- Ru(0001), with a full layer of H in fcc hollows, C atom (in a molecule with no bond to the surface; bonded to 3 C) of intact adsorbed benzaldehyde, coverage 0.99 per nm²: PBEsol ΔSCF on r2SCAN+rVV10 geometries (remark: not checked against measurements; a charge-transfer final state, so the main line may lie higher) core-level C 1s binding-energy shift (relative to C bonded to 3 C in gaseous benzaldehyde, after adding the adsorbate-free surface's work function) -1.55 eV
- Hf<sub>0.5</sub>Zr<sub>0.5</sub>O<sub>2</sub>:Zn (Pca2₁, 3.12% cation-site substitution, 1.56% of O sites vacant for charge balance), (111)-oriented film, ε = +2% (biaxial), one Zr<sub>16</sub>Hf<sub>15</sub>ZnO<sub>63</sub> special quasirandom structure, monodomain, x1 along the long cell axis, x3 along P referenced to fluorite: DFT (LDA) (remark: not checked against measurements) piezoelectric stress coefficient e<sub>33</sub> -1.17 C m⁻², piezoelectric stress coefficient e<sub>31</sub> -1.44 C m⁻², piezoelectric stress coefficient e<sub>32</sub> -1.60 C m⁻², piezoelectric stress coefficient e<sub>15</sub> -0.15 C m⁻², piezoelectric stress coefficient e<sub>24</sub> 0.86 C m⁻²
- aqueous conversion of [Al(C2H4NO2)3] (octahedral, singlet, ligand bound by 3 amine N and 3 carboxyl O) to [Al(C2H4NO2)2(C2H5NO2)(OH)] (octahedral, singlet, ligand bound by 2 amine N and 3 carboxyl O, protonated at amine N), balanced by liquid water; ligand, in any protonation state: glycinate: PBE0-D3(BJ)/SMD//B3LYP-D4 with no outer waters (remark: not checked against measurements) standard free energy change ΔG° at 25 °C 26.6 kJ mol⁻¹
- a shorted capacitor of tetragonal (P4mm) PbZr0.5Ti0.5O3 (001) between TiC(001) electrodes, 17 cation planes thick, ending in PbO, ordered alloy, rock-salt TiC strained to fit the film, abrupt single-domain model: RPBE on r2SCAN+rVV10 geometries (remark: the same calculation in r2SCAN+rVV10 missed its lab check; the electrode is strained by up to 7.7%; a band edge is near the Fermi level in r2SCAN+rVV10, so carriers may spill into the film; includes any change in the interface's bonding) Δφ<sub>Bn</sub> on switching P from pointing toward the electrode to pointing away from it 1.37 eV
- amorphous Si3N4 with 4.3 NH2 and 4.3 NH per nm², etch step (*N)3Si(NH2) + HCl(g) → (*N)2SiCl(NH2) + *NH (HCl breaking the Si-N back bond), Si site, starting Si-N bonds (Å): 1.73, 1.73, 1.79, 1.79, cell 1.16 nm²: r2SCAN+rVV10 (remark: not checked against measurements; its edge-sharing tetrahedra may be unusually reactive; one patch of a glass that a learned potential made; one site of one small amorphous model; the surface is metastable, as it has a lower form) product energy with respect to the separated reactants 0.30 eV
- amorphous InGaZnO_x (In/Ga/Zn molar ratio 10/1/1), O atom (bonded to 3 In; 2.74 Å from the defect) at an O vacancy holding two H (charge +2; as one H on metal and a hydroxyl; the missing O was bonded to 2 In and 1 Ga; nearest metals Ga at 1.8 Å, In at 2.0 Å, In at 2.3 Å, In at 3.2 Å and In at 3.5 Å): DFT-r2SCAN (remark: not checked against measurements; a learned potential made the glass; without the cell's charged background, about 0.2 eV higher per unit of positive charge; with the core hole its sign may differ) initial-state chemical shift of the O 1s binding energy from its mean in the defect-free film -0.05 eV, initial-state O 1s core-level shift (CLS) from the same atom's binding energy in the pristine structure 0.12 eV
- CH3 adsorbed on Si-terminated tetragonal MoSi2(112) precovered with 12.1 O per nm², 1.24 nm² cell: rev-vdW-DF2 (remark: the surface itself rearranges; the layer rearranges into a higher form than its reference, and a lower one may exist; the layer has a lower arrangement that the search missed; may include a further rebuilding of the surface) q<sub>Bader</sub>(ads) -0.65 e, work function shift upon adsorption -0.53 eV, harmonic ν<sub>max</sub> of the adsorbate 3034 cm^-1
- amorphous Ga-Zn oxide (Ga:Zn = 1:1), Ga atom (bonded to 4 O; 3.34 Å from the defect) at interstitial H (charge +1; as a hydroxyl; nearest metals Zn at 2.3 Å, Zn at 2.3 Å, Ga at 2.4 Å, Zn at 2.5 Å and Ga at 3.0 Å): HSE06 on r2SCAN geometries (remark: such values missed their lab check; a learned potential made the glass; the sign means little, as η is near 1) C_Q (e²qQ/h) of ⁷¹Ga 20.9 MHz
- aqueous oxidation of the Si-Si bond of SiH2-SiH2 in the ring SiH2(SiH2)4 (a cluster model of amorphous silicon) by peracetic acid, 3 additional explicit water molecules, 1 M etchant, stepwise oxidation: r2SCAN-D4/SMD//B3LYP-D4 (remark: this method missed its lab check) Gibbs energy change ΔG for forming the prereaction complex from the separated reactants at 25 °C 23.1 kJ mol⁻¹, relative Gibbs energy of the intermediate adduct (25 °C, separated reactants taken as zero) 80.8 kJ mol⁻¹, Gibbs free energy of TS2 (Si–O formation, Si–Si and O–O cleavage, H transfer) relative to the separated reactants at 25 °C 76.0 kJ mol⁻¹, G(product complex) − G(separated reactants) at 25 °C -453.4 kJ mol⁻¹
- aqueous [Hf(C8H4O4)(OH)2(H2O)3], distorted pentagonal bipyramidal, singlet, ligand bound by 2 carboxyl O; ligand, in any protonation state: phthalate: ωB97M-V/SMD//B3LYP-D4 with no outer waters ε<sub>HOMO</sub> -9.526 eV, LUMO eigenvalue (state may have diffuse character) 0.376 eV, ΔE<sub>solv</sub> (continuum model) -208.3 kJ mol⁻¹, dipole magnitude 13.65 D
- Al<sub>3</sub>Ti intermetallic [I4/mmm], unsupported Ø 1.06 nm nanowire with [001] axial orientation, made, tI8 D0₂₂ lattice, 48 atoms per period, as Al<sub>36</sub>Ti<sub>12</sub>, at 300 K, current parallel to the wire: DFT-r2SCAN (remark: not checked against measurements; partly reconstructed from the ideal cut; magnetic here, unlike the bulk, perhaps spuriously; functionals differ widely on its moments; another spin state competes) ballistic conductance 2.69 G₀, ballistic electrical conductance divided by cross-section area 0.238 ×10¹⁵ S/m², conductance per unit cross section relative to bulk in the ballistic limit 0.475, σ/σ<sub>bulk</sub> in the constant relaxation time approximation with τ = τ<sub>bulk</sub> 0.272, percentage of ballistic conductance carried by majority-spin electrons 60 %
- glassy Nb<sub>2</sub>O<sub>5</sub>, one H2O molecule: r2SCAN+rVV10 (remark: not checked against measurements; a learned potential made the glass; for the intact gas, which may also react with the glass; in some cells one of the path's saddles is unconfirmed, so the barrier may be too low, or a lower path may be missing, or what the saddle joins is unconfirmed, or the barrier is only a lower bound for its path, or counted from a lower form of the glass, or the energy may include a settling of the glass) median diffusion activation energy E<sub>D</sub> (5 cells, maximum along the most favourable pathway through the glass, measured from the most stable site) 1.40 eV, activation energy for diffusion with ZPE correction (peak of the most favourable route through the glass, measured from the lowest-energy site, median across 5 cells) 1.40 eV
- transition state of the gas-phase oxidative addition Pt(CH3)2(cod) + CH3CH2I → Pt(C2H5)(CH3)2(cod)I, singlet path; cod: 1,5-cyclooctadiene: ωB97X-D3(BJ) imaginary frequency ν‡ (absolute value) 297 cm^-1, sum of Hirshfeld charges on the atoms of the first reactant -0.05 e
- gas-phase reaction BBrF<sub>2</sub> + HF → BF<sub>3</sub> + HBr: PW6B95-D3(BJ)//ωB97X-D3(BJ) ΔH<sub>r</sub>(T = 298 K) -80.4 kJ mol⁻¹
- bare RuAl(110) surface, Ru atom (bonded to 6 C, and to 2 Ru and 2 Al of the surface) of intact adsorbed RuCp2, coverage 1.00 × 10¹⁴ cm⁻²: RPBE ΔSCF on r2SCAN+rVV10 geometries (remark: not checked against measurements; partly dissociated, with a bond stretched by over 18%; at best metastable, as a reacted form is lower; less sure for a transition metal in a compound) core-level Ru 3d5/2 binding-energy shift (relative to Ru bonded to 10 C in gaseous RuCp2, after adding the adsorbate-free surface's work function) -1.41 eV
- CH<sub>2</sub>CNH adspecies on the Al termination of NiAl(100): detailed balance with unit sticking on rev-vdW-DF2 (remark: this method missed its lab check on binding energies) log₁₀ of the desorption rate coefficient in s⁻¹ at 200 °C -16.9, log₁₀ of the desorption rate coefficient in s⁻¹ at 300 °C -10.8, log₁₀ of the desorption rate coefficient in s⁻¹ at 400 °C -6.5
- reaction TiCpCl3* + H* → TiCpCl2* + HCl* on Si/Ti-terminated Ti5Si3(0001): optB88-vdW//rev-vdW-DF2 (remark: the same calculation in rev-vdW-DF2 missed its lab check; the program warned about an electronic state; the path's real top is probably higher; only an estimate, as no saddle converged) E<sub>TS</sub> − E<sub>IS</sub>, with the reactants adsorbed separately as the initial state 1.76 eV
- fifth transition state in the aqueous cleavage of the Si-O bond of SiF3-OSn(OH)3 (a cluster model of a silicate of Sn) by HF2⁻, 3 further explicit waters, etchant at 1 mol/L, associative path; at this point: Si-O breaks: B3LYP-D4/C-PCM Si–O_LG distance (LG: leaving group) 2.896 Å, imaginary frequency (absolute value) 82 cm^-1
- monoclinic HfO2 [P21/c], In on Hf's site next to interstitial Li, in its lowest form at each charge: DD-r2SCAN (remark: the supercell may bias an open shell's anisotropy; not checked against measurements) algebraically smallest eigenvalue of P<sub>ij</sub>, the elastic dipole tensor, in the +1 charge state with E<sub>F</sub> at the valence-band edge (positive if the crystal expands) 4.3 eV, middle eigenvalue of the elastic dipole tensor, charge state +1, E<sub>F</sub> at the valence band maximum (positive for lattice expansion) 7.9 eV, largest principal value of the elastic dipole tensor in charge state +1 with the Fermi level at the VBM (positive for lattice expansion) 9.5 eV
- lone Ta adatom on stepped Hf(0001) at the B step (triangular microfacet): transition-state theory on RPBE with PBEsol's prefactor (remark: the same calculation in r2SCAN+rVV10 missed its lab check on barriers; the adatom is metastable, as it's lower once it enters or rearranges the surface; the program warned about an electronic state) per-path rate constant for interlayer hopping down the step at 25 °C 4.8e-14 s⁻¹, per-path rate constant for interlayer hopping down the step at 100 °C 6.3e-09 s⁻¹, per-path rate constant for interlayer hopping down the step at 250 °C 0.0042 s⁻¹, per-path rate constant for interlayer hopping down the step at 400 °C 7.2 s⁻¹
- 4H-SiC, pair made of substitutional P on the Si site and substitutional vanadium on the Si site, 4H polytype, charge +1, C1 symmetry, local vibrational mode: the only one, mostly of atoms other than the defect's P, in a phonon gap: HSE06 at r2SCAN's lattice (remark: its lab check passed, but had no case like this) harmonic frequency 688 cm^-1
- O/Ag(100) with 12.0 O atoms nm⁻² adsorbed on the originally clean surface, 1.33 nm² supercell: r2SCAN+rVV10 (remark: a rebuilt layer, which a real surface needn't reach) mean QTAIM (Bader) atomic charge in the starting surface, surface Ag subsequently bonded to 2 added O 0.00 e, avg. Bader partial charge, surface Ag carrying 2 added O, after modification 0.44 e, pre-modification average Ag–Ag back-bond distance (bonds that remain unbroken) at surface Ag sites that bind 2 added O 2.875 Å, mean d(Ag–Ag) of intact back bonds, post-modification, surface Ag with 2 added O 3.034 Å
- Ge interstitial in a-Zr<sub>2</sub>Al<sub>2</sub>O<sub>7</sub>, in the 0 charge state, mean over the most stable site of each cell: HSE06 on r2SCAN geometries (remark: not checked against measurements; a learned potential made the glass) solution energy relative to an isolated Ge atom -0.45 eV
- a Ge vacancy near the interface of SiO2 on relaxed Si0.25Ge0.75(001), 3.3 Å into the Si0.25Ge0.75 from interface 2, at a site bonded to 3 Ge + 1 Si: DFT-HSE06 (remark: one site in one model; a nearby site is lower; a lower state of another sort isn't counted; this method missed its lab check) thermodynamic transition level ε(-1/-2) relative to the valence band maximum of amorphous SiO<sub>2</sub> 5.01 eV, separation between the amorphous SiO<sub>2</sub> conduction-band edge and the -1/-2 trap level, E<sub>C</sub> − E<sub>t</sub> 2.46 eV